Computed values

Crystal & Space group & Case & Method & Remark & Density of states within about 0.2 eV of the Fermi level [states/eV per atom] \\
\hline
Pd$_4$Ba$_2$PGe$_3$ & P4mm & - & DFT (PBE) & doubtful: the k-mesh, or the interpolation on it, may be too coarse & 0.494 \\
SnCd$_3$S$_2$Te$_2$ & P4/mmm & at 2 GPa & vdW-DF-cx & - & 0.188 \\